{"formula": "rock-salt lithium bromide", "sg": "Fm-3m, cubic", "case": "Mn_{Li}, Mn doping level: 12.5%", "xc": "GGA-PBE", "lattice parameter along the a axis [Å]": 5.534, "average bond length at the dopant site (6 nearest neighbors) [Å]": 2.774, "relative change in volume per atom [%]": 1.168}
{"formula": "monoclinic yttrium niobate", "sg": "P2/c, monoclinic", "xc": "SevenNet-l3i5 (machine-learned potential)", "bulk modulus B0 [GPa]": 140}
{"formula": "orthorhombic CdZnBe6O8", "sg": "Imm2, orthorhombic", "xc": "GGA-PBEsol", "formation energy [eV atom⁻¹]": -2.2}
{"formula": "orthorhombic AlInAsSb", "sg": "Pmm2, orthorhombic", "case": "neutral Al_{i}, 32-atom supercell, elemental reference states", "xc": "MACE-MPA-0 (machine-learned potential)", "formation enthalpy [eV]": 1.8}
{"formula": "tetragonal Zr2HfSiO8", "sg": "I-4, tetragonal", "case": "Ga_{Si}, site fraction 1/4", "xc": "GGA-PBEsol", "substitution energy E_sub [eV]": 4.8}
{"formula": "galena (lead sulfide)", "case": "(110) slab, 10.6 Å thick film", "xc": "LDA", "work function [eV]": 4.4, "experimental value": "PbS (Fm-3m): work function = 4.8 eV"}
{"formula": "Na2HgO2", "sg": "I4/mmm", "xc": "r²SCAN", "remark": "doubtful: it includes the strain energy of another functional's geometry", "formation energy [eV atom⁻¹]": -1.2}
{"formula": "trigonal AlBNSb (11-20) surface", "sg": "P3m1, trigonal", "case": "6.8 Å thick film", "xc": "GGA-PBEsol", "E_vac − E_CBM [eV]": 4.1}
{"formula": "trigonal AlIn2P3", "sg": "P3m1, trigonal", "case": "neutral V_{P} (next to 4 In), 24-atom supercell, elemental reference states", "xc": "r²SCAN", "remark": "doubtful", "formation enthalpy [eV]": 2.7}
{"formula": "monoclinic Ni3Co3Pt2", "sg": "C2/m, monoclinic", "xc": "MACE-MPA-0 (machine-learned potential)", "transverse elastic wave velocity in the polycrystal [km/s]": 2.964, "Debye temperature ΘD from the average sound velocity [K]": 425.2}
{"formula": "tetragonal In4Tl4I3ClBr4", "sg": "I4mm, tetragonal", "xc": "LDA", "formation energy [eV atom⁻¹]": -0.9}
{"formula": "rhombohedral antimony triiodide", "case": "Pb_{Sb}, doped at 1 in 8, biaxially strained by -0.5% in the (0001) plane", "xc": "r2SCAN+rVV10", "substitution energy E_sub [eV]": -0.2}
{"formula": "rhombohedral GST124", "sg": "R3m, rhombohedral", "case": "ultrathin sheet, 2 layers thick", "xc": "LDA", "cleaving energy [J m⁻²]": 0.5}
{"formula": "monoclinic RhRu", "sg": "C2/m, monoclinic", "xc": "r2SCAN+rVV10", "DOS near EF (about ±0.2 eV) [states/eV per atom]": 1.102, "avg. Fermi velocity vF [10⁵ m/s]": 4.277}
{"formula": "MoSi2-type Hf2Cu", "sg": "I4/mmm", "case": "Co substituting for Cu, under -0.8% of biaxial strain in the (001) plane, 1 in 9", "xc": "GGA-PBEsol", "DOS near EF (about ±0.4 eV) [states/eV per atom]": 0.589}
{"formula": "zinc-blende ZnTe (110) surface", "case": "6.6 Å thick film", "xc": "LDA", "calculated Eg [eV]": 1.6, "experimental value": "bulk ZnTe (F-43m): band gap = 2.26 eV (298 K)"}
{"formula": "orthorhombic Pt3Cs2S2Se2 (110) surface", "sg": "Fmm2, orthorhombic", "case": "5.6 Å thick film", "xc": "GGA-PBEsol", "mean nearest-neighbour distance [Å]": 2.531, "film thickness (nucleus to nucleus) [Å]": 5.655, "shortest interatomic distance [Å]": 2.194}
{"formula": "tsumoite (bismuth monotelluride)", "case": "neutral V_{Bi} (site 1 of 3), 36-atom supercell, Te-rich conditions", "xc": "PBE+D3(BJ)", "remark": "doubtful", "formation enthalpy [eV]": 1.6}
{"formula": "Au2S3", "sg": "Fdd2", "case": "(010) surface, 10.6 Å film", "xc": "HSE", "remark": "doubtful: the step to a band edge, which was taken from another method's bands, may not hold here", "calculated Eg [eV]": 1.0}
{"formula": "tetragonal FeMnV2 (110) surface", "sg": "P4/mmm, tetragonal", "case": "8.0 Å thick film", "xc": "r²SCAN", "remark": "doubtful", "surface formation energy [J m⁻²]": 4.0}
{"formula": "GeSb2SeTe3", "case": "ultrathin sheet", "xc": "GGA-PBEsol", "remark": "doubtful", "E_vac − E_CBM [eV]": 4.8}
{"formula": "B1 silver chloride (001) surface", "case": "16.8 Å thick film", "xc": "GGA-PBE", "E_vac − E_CBM [eV]": 4.5, "experimental value": "AgCl (Fm-3m): electron affinity = 3 eV"}
{"formula": "cubic OsSr2H6", "sg": "Fm-3m, cubic", "xc": "r2SCAN+SOC", "reciprocal of the direction-averaged inverse hole effective mass [m₀]": 5.538}
{"formula": "tetragonal SnPb3Te4", "sg": "P4/mmm, tetragonal", "case": "Sb_{Pb} (site 2 of 2), site fraction 1/12", "xc": "RPBE", "calculated ε(lowest unoccupied) − ε(highest occupied) [eV]": 0.000}
{"formula": "CdZnNF", "sg": "P3m1", "xc": "GGA-PBEsol", "remark": "without LO-TO splitting", "highest Γ-point phonon frequency [cm-1]": 489}
{"formula": "orthorhombic hafnium germanate (100) surface", "sg": "Cmmm, orthorhombic", "case": "9.7 Å thick film", "xc": "LDA", "surface formation energy [J m⁻²]": 1.3}
{"formula": "AlCr3O4Cl4", "case": "neutral V_{O} (next to 4 Cr) in a sheet, simulation box of 24 atoms", "xc": "GGA-PBEsol", "M_tot per cell [Bohr magnetons]": 18, "maximum local spin moment [Bohr magnetons]": 2.719}
{"formula": "trigonal Sn2GeSeTe2 (11-20) surface", "sg": "P3m1, trigonal", "case": "6.5 Å thick film", "xc": "GGA-PBE", "calculated minimum direct band gap [eV]": 0.848}
{"formula": "rhombohedral bismuth antimonide (11-20) surface", "sg": "R3m, rhombohedral", "case": "4.4 Å thick film", "xc": "PBE+D3(BJ)", "remark": "doubtful", "work function [eV]": 4.3}
{"formula": "trigonal Al2CaSi2", "sg": "P-3m1, trigonal", "case": "biaxially strained by +1% in the (0001) plane", "xc": "MS2", "DOS near EF (about ±0.4 eV) [states/eV per atom]": 0.095}
{"formula": "rhombohedral InNaSe2 (11-20) surface", "sg": "R-3m, rhombohedral", "case": "4.0 Å thick film", "xc": "vdW-DF", "ionization potential (IP) [eV]": 5.7}
{"formula": "tetragonal CdLi2Na4Br8", "sg": "I4/mmm, tetragonal", "xc": "GGA-PBEsol", "volume [Å³/atom]": 26}